Neutral tellurium on the copper site (11-fold site) in copper(I) telluride (Cu2Te) (space group C2/m) (24-atom simulation cell) was studied in HSE06+D3(BJ), where its electronic density of states near the Fermi level (within about 0.4 eV) equals 0.199 states/eV per atom.

Within DFT (LDA), In6NiCuPd4 (space group I4/mmm) is found to have an electronic density of states near the Fermi level (within about 0.4 eV) of 0.323 states/eV per atom.

Within r²SCAN+SOC, a neutral H interstitial in Zr2Cu2Ga3 (space group P21/m) (28-atom cell) (remark: doubtful: the average over energy may be far from the value at the Fermi level itself, and can even change the other way) is found to have an electronic density of states near the Fermi level (within about 0.4 eV) of 0.292 states/eV per atom.

Within r²SCAN+D3(BJ)-ATM, neutral palladium on the silver site (next to 8 Ba) in Ag5PdBa6 (space group C2/m) (36-atom simulation cell) is found to have an electronic density of states near the Fermi level (within about 0.4 eV) of 0.720 states/eV per atom.

Within optPBE-vdW, Au3LaGe (space group P1) is found to have an electronic density of states near the Fermi level (within about 0.4 eV) of 0.444 states/eV per atom.

Mg7Sc (space group Fm-3m) was studied in hybrid DFT (HSE06), where its electronic density of states near the Fermi level (within about 0.4 eV) equals 0.603 states/eV per atom.

Within DFT-PBEsol, an iron substitutional on cobalt (next to 10 Co and 2 Cu) in CuCo5 (space group Pmn21) (x_Fe = 5%) is found to have an electronic density of states near the Fermi level (within about 0.4 eV) of 0.994 states/eV per atom, a spin polarization near E_F of -55.55 %, a net spin magnetic moment per cell of 32.66 μB and a largest local spin magnetic moment μ_spin of 2.483 μB.

La6AsP2Te3 (space group P-1) was studied in SCAN+rVV10, where its electronic density of states near the Fermi level (within about 0.4 eV) equals 0.400 states/eV per atom.

Within DFT (r2SCAN), a cadmium substitutional on yttrium (next to 1 Sn and 5 Te) in SnY4Te4 (space group C2/m) (x_Cd = 4.17%) is found to have an electronic density of states near the Fermi level (within about 0.4 eV) of 0.150 states/eV per atom.

Ta2N (space group P-31m) was studied in vdW-DF3-opt2, where its electronic density of states near the Fermi level (within about 0.4 eV) equals 0.377 states/eV per atom.

Within DFT (r2SCAN), Mn4VHf (space group F-43m) (remark: doubtful) is found to have an electronic density of states near the Fermi level (within about 0.4 eV) of 0.786 states/eV per atom, a spin polarization near E_F of 27.69 % and a largest local spin magnetic moment μ_spin of 2.323 μB.

Within BEEF-vdW, the neutral arsenic vacancy (site 2 of 3) in NiCu3Sr2As4 (space group P-4m2) (30-atom simulation cell) is found to have an electronic density of states near the Fermi level (within about 0.4 eV) of 0.482 states/eV per atom.

The neutral tungsten vacancy (next to 2 Ti and 6 W) in W5Ti3 (space group C2/m) (24-atom simulation cell) was studied in TM, where its electronic density of states near the Fermi level (within about 0.4 eV) equals 1.035 states/eV per atom.

Neutral silver on the selenium site in AgPd2Se4 (space group Fd-3m) (56-atom simulation cell) was studied in optB88-vdW, where its electronic density of states near the Fermi level (within about 0.4 eV) equals 0.495 states/eV per atom.

Cr substituting for Fe (next to 4 B, 6 Co, 4 Fe and 1 Ni) in Fe3Co4NiB4 (space group Amm2) (1 in 9) was studied in HSE03, where its electronic density of states near the Fermi level (within about 0.4 eV) equals 0.315 states/eV per atom, its spin polarization near E_F equals -29.44 %, its net spin magnetic moment per cell equals 42.58 μB and its largest local spin magnetic moment μ_spin equals 2.865 μB.

Within mBEEF, a manganese substitutional on tantalum in Co2Ta (space group Fd-3m) (x_Mn = 12.5%) is found to have an electronic density of states near the Fermi level (within about 0.4 eV) of 0.895 states/eV per atom, a spin polarization near E_F of 0.21 %, a net spin magnetic moment per cell of 24.45 μB and a largest local spin magnetic moment μ_spin of 3.614 μB.

Within DFT-PBEsol, A15 AlMo3 (space group Pm-3n) is found to have an electronic density of states near the Fermi level (within about 0.4 eV) of 0.430 states/eV per atom.

Within HISS, Ag3ScCa2 (space group P4/mmm) is found to have an electronic density of states near the Fermi level (within about 0.4 eV) of 0.577 states/eV per atom.

MgV2Ga4 (space group I4/mmm) was studied in SOGGA11, where its electronic density of states near the Fermi level (within about 0.4 eV) equals 0.572 states/eV per atom.

Within DFT (r2SCAN), Ga substituting for Al in Ti2AlN (space group P63/mmc) (1 in 8) is found to have an electronic density of states near the Fermi level (within about 0.4 eV) of 0.425 states/eV per atom.

A hafnium substitutional on yttrium (14-fold site) in Pt3RuY4 (space group P4/mmm) (1 of 16 replaced) was studied in DFT (r2SCAN), where its electronic density of states near the Fermi level (within about 0.4 eV) equals 0.431 states/eV per atom.

Within hybrid DFT (HSE06), a neutral Ta-on-Pt antisite (next to 6 Se) in a sheet of Pt3TaTeSe7 (36-atom cell) is found to have an electronic density of states near the Fermi level (within about 0.4 eV) of 0.034 states/eV per atom.

Within N12, Y2FeIr4P3 (space group P-4m2) is found to have an electronic density of states near the Fermi level (within about 0.4 eV) of 0.420 states/eV per atom, a spin polarization near E_F of 3.08 % and a largest local spin magnetic moment μ_spin of 2.212 μB.

Neutral hafnium on the gallium site in Ga2WHf2 (space group P4/mbm) (30-atom simulation cell) was studied in DFT-PBEsol, where its electronic density of states near the Fermi level (within about 0.4 eV) equals 0.593 states/eV per atom.

A silver substitutional on palladium (site 1 of 5) in In3CuPd12 (space group P4/mmm) (1 of 24 replaced) was studied in vdW-DF3-opt1, where its electronic density of states near the Fermi level (within about 0.4 eV) equals 0.758 states/eV per atom.

tantalum (Ta) (space group Im-3m) was studied in DFT (LDA), where its electronic density of states near the Fermi level (within about 0.4 eV) equals 1.378 states/eV per atom.

A bromine substitutional on nitrogen in WC-type molybdenum mononitride (x_Br = 3.7%) was studied in optB88-vdW, where its electronic density of states near the Fermi level (within about 0.4 eV) equals 0.601 states/eV per atom.

TaZrHfS6 (space group P312) was studied in DFT-PBEsol, where its electronic density of states near the Fermi level (within about 0.4 eV) equals 0.388 states/eV per atom.

A neutral Pt vacancy in PtNiCuAl3 (space group P3m1) (36-atom cell) was studied in DFT-PBEsol, where its electronic density of states near the Fermi level (within about 0.4 eV) equals 0.274 states/eV per atom.

Within DFT (r2SCAN), Au substituting for Ag (10-fold site) in Ag3Sn4 (space group P-1) (1 in 15) is found to have an electronic density of states near the Fermi level (within about 0.4 eV) of 0.362 states/eV per atom.

The neutral hafnium vacancy in AlAuHf (space group P63/mmc) (36-atom simulation cell) was studied in BEEF-vdW, where its electronic density of states near the Fermi level (within about 0.4 eV) equals 0.567 states/eV per atom.

A neutral Pt vacancy in ScHfPt (space group Pnma) (24-atom cell) was studied in DFT (r2SCAN), where its electronic density of states near the Fermi level (within about 0.4 eV) equals 0.673 states/eV per atom.